Calculated properties

r2SCAN meta-GGA run on ThIr2As2 [P4/nmm] (remark: the magnetic order is undecided) finished: total magnetic moment per atom = 0.0 Bohr magnetons per atom
r²SCAN+rVV10 run on orthorhombic Cs₂MnSnTe₄ (cesium manganese tin telluride) [Fddd] finished: total magnetic moment per atom = 0.0 Bohr magnetons per atom
r2SCAN meta-GGA run on hexagonal Mn₅Ge₃N [P6₃/mcm] finished: total magnetic moment per atom = 0.4 Bohr magnetons per atom
GGA-PBE run on tetragonal silver oxide [I4₁/amd] finished: total magnetic moment per atom = 0.0 Bohr magnetons per atom
GGA-PBE run on triclinic Cr₂Fe₃O₇F₇ [P1̄] finished: total magnetic moment per atom = 0.0 Bohr magnetons per atom
HSE06 hybrid DFT run on monoclinic AlMgSiN₃ [P2₁] finished: total magnetic moment per atom = 0.0 Bohr magnetons per atom
HSE06 hybrid DFT run on trigonal thallium nitrite [P3₁21] finished: total magnetic moment per atom = 0.0 Bohr magnetons per atom
r2SCAN meta-GGA run on hexagonal CsH₄ (cesium hydride) [P6₃/m] finished: total magnetic moment per atom = 0.0 Bohr magnetons per atom